Q: What does RPBE give for Ru diffusion along the Σ11 (113)[1-10] symmetric tilt grain boundary in fcc Ir (remark: the same calculation in r2SCAN missed its lab check; not relaxed in its magnetic state)?
A: The change in diffusion activation energy from bulk to boundary (direction of lowest activation energy) is -1.70 eV and the Q_gb,min − Q_bulk + E_seg is -1.70 eV.